r²SCAN run on Ti4AlO2 (P63/mmc), (20-21) surface finished: electron work function = 3.64 eV
r²SCAN run on MgCuAs(100) slab (#216) finished: electron work function = 3.81 eV
r²SCAN run on HfTa3Ni2 (Fmm2), (110) surface, no spin finished: electron work function = 4.14 eV
r²SCAN+rVV10 run on HfTe4(210) slab (#124) finished: electron work function = 4.62 eV
r²SCAN run on Pt7Sn3(100) slab (#12) finished: electron work function = 4.52 eV
r²SCAN run on La2PdGe (P21/m), (100) surface finished: electron work function = 2.61 eV
r²SCAN run on Rh3Sn(110) slab (#221) finished: electron work function = 4.47 eV
PBEsol run on Ba2Sb(101) slab (#139) finished: electron work function = 2.14 eV
r²SCAN run on RbK2Pt8(10-12) slab (#194) finished: electron work function = 3.59 eV
r²SCAN+rVV10 run on InSnNb2S4(010) slab (#25) finished: electron work function = 3.39 eV
r²SCAN+rVV10 run on Pr3NiTe(10-1) slab (#11), nonmagnetic calculation finished: electron work function = 3.13 eV
r²SCAN run on ε1-copper germanide(201) slab finished: electron work function = 4.59 eV [measured: Cu3Ge (Pmmn): work function 4.47 eV (epitaxial film on sapphire, average value, Kelvin probe force microscopy)]
r²SCAN run on YbGaAlSe2S2(110) slab (#75) finished: electron work function = 5.06 eV
r²SCAN run on ZrTaC2(10-13) slab (#194) finished: electron work function = 3.58 eV
r²SCAN+rVV10 run on Zr15Ag2Hg2Sb(211) slab (#84) finished: electron work function = 3.61 eV
r²SCAN run on Hf2ZrNi2 (C2/m), (001) surface, no spin finished: electron work function = 3.92 eV
PBEsol run on TiTaFeCoAs2(010) slab (#31), nonmagnetic calculation finished: electron work function = 4.00 eV
r²SCAN run on Co2TaGe (I4/mmm), (112) surface finished: electron work function = 4.64 eV
r²SCAN run on Ca2Ir5Ga2 (R-3m), (10-17) surface finished: electron work function = 3.91 eV
r²SCAN run on LaYPd6(101) slab (#123) finished: electron work function = 3.64 eV
r²SCAN run on ScZrP2(100) slab (#141) finished: electron work function = 3.71 eV
r²SCAN run on Pt2Zr5N4(0001) slab (#164) finished: electron work function = 4.01 eV
r²SCAN run on KIn4 (I4/mmm), (110) surface finished: electron work function = 3.48 eV
r²SCAN run on NaMo2O5 (P-1), (001) surface finished: electron work function = 3.16 eV
r²SCAN run on CsBC8(0001) slab (#194) finished: electron work function = 1.07 eV
r²SCAN run on Nb10ZnAl4 (I4/m), (310) surface finished: electron work function = 4.62 eV
r²SCAN run on Ba2Cu3Ag(110) slab (#44) finished: electron work function = 2.64 eV
r²SCAN+rVV10 run on Rh2PdGa4(101) slab (#123) finished: electron work function = 4.63 eV
r²SCAN run on ThNi2Ir3(11-21) slab (#191), nonmagnetic calculation finished: electron work function = 4.49 eV
r²SCAN run on HfTa2Ga4(112) slab (#139) finished: electron work function = 4.37 eV
r²SCAN run on CsTh2Te3(01-12) slab (#164) finished: electron work function = 2.57 eV
r²SCAN run on Hf2GeN(10-11) slab (#194) finished: electron work function = 3.73 eV